DFT results

| Formula | Symmetry | Case | Method | Remark | Result | observed |
|---|---|---|---|---|---|---|
| Y4PtS2 | Cmcm, no. 63 | neutral yttrium-site vacancy | r2SCAN+rVV10 | - | total magnetic moment difference (cell with one vacancy minus perfect cell) -0.10 μ_B | - |
| TiPd2Al3 | P4/mmm | (001) surface | r2SCAN | - | surface energy σ 1.96 J m-2 | - |
| GaSn2Bi | R3m, no. 160 | (01-12) slab, slab: large | r2SCAN | - | Ead of C using r²SCAN 4.30 eV | - |
| Na2CdSiO4 | I-42m, no. 121 | - | HISS | - | calculated HISS band gap 4.60 eV; calculated smallest vertical gap relative to the band gap Eg, both from HISS 0.88 eV | - |
| tetragonal indium sulfide | - | - | HSE06 | - | formation energy per atom -0.68 eV per atom | formation enthalpy = -356 kJ/mol |
| rock-salt InSe | Fm-3m | - | r2SCAN | - | calculated density 6.39 g cm⁻³; ΔE vs. competing phases 134 meV atom⁻¹; E_coh 3.01 eV per atom; Fermi-level density of states 0.51 per eV per atom | InSe (phase not stated): density = 5.55 g/cm³ |
| potassium zirconate (K2ZrO3) | Pnma, no. 62 | - | HSE06 | - | calculated Eg (direct) 5.29 eV; bandgap calculated with spin–orbit coupling (SOC) 5.28 eV | - |
| NaTa2C3 | P-3m1, no. 164 | - | r2SCAN | with most of the surface rearranged | elongation of the Wulff shape 1.53; flatness of the Wulff construction 1; Wulff area ratio A_{hkl}/A_total for the dominant form 46 %; Wulff-averaged surface energy 0.90 J m-2; formation energy of a 5 nm nanoparticle 0.073 eV per atom; equilibrium morphology sphericity 0.92 | - |
| Ba3As4 | Fdd2, no. 43 | - | r2SCAN+rVV10 | - | average volume per atom 32.7 Å3/atom | - |
| TeSeO4 | Ima2, no. 46 | (110) slab | r2SCAN | - | surface energy σ 0.47 J m-2 | - |
| orthorhombic CaHfO3 | Pnma | (010) surface | band alignment in G0W0 (on r2SCAN's bands) | from the mean of two faces 1.5 eV apart; about 1.2 eV more on a face of like energy | G0W0 ionization potential 6.94 eV; depth of the G0W0 quasiparticle conduction band edge below the vacuum level 0.02 eV | - |
| Cu2ZnSiSe2S2 | C2 | Nb on Cu's site | the study of a defect (r2SCAN, along one configuration coordinate) | - | full width at half height of the defect luminescence band at 300 K 0.29 eV; defect electron-phonon coupling strength (Huang-Rhys S) 9.6 | - |
| EuAuIn2 | Cmcm, no. 63 | element: In | r2SCAN | - | mean screening shift of the In 3d5/2 core level 0.00 eV | - |
| Fe3Co4Ge2 | P-3m1 | dilute As solute | r2SCAN | - | ΔH_sol(As) 0.41 eV; dissolution energy of arsenic at saturation 0.67 eV; As solute misfit volume ΔV 0.7 Å3 | - |
| Cu2MgSiTe4 | I-42m, no. 121 | neutral copper-site vacancy, Cu-rich | r2SCAN+rVV10 | - | E_f 0.17 eV | - |
| Th2SbN2 | I4/mmm, no. 139 | - | RPBE | −0.26 eV on another face | O adsorption energy (RPBE) -0.628 eV | - |